Computed values

C1b MnPtSn was studied in r²SCAN, where its B$_0$ equals 116 GPa.